Computed values

Crystal  Case  Functional  Remark  Mean Si-N bond length to the surface [Å]  Average Bader charge on each molecule's largest adsorbed fragment [e]  Shift in the slab cell's dipole moment on inhibitor coverage, relative to the uninhibited surface (positive end towards vacuum counted as positive) [e Å]
amorphous Si3N4 with 4.3 NH2 and 4.3 NH per 100 Å² of surface  inhibitor layer of trimethoxy(phenyl)silane (bound by SiPh(OMe)3 + H* → SiC8H11O2* + CH4O), 1.16 nm² cell, 0.9 molecules per nm²  r2SCAN+rVV10  one patch of a glass that a learned potential made; the slab has a lower form; this layer may not form  1.68  0.76  -0.04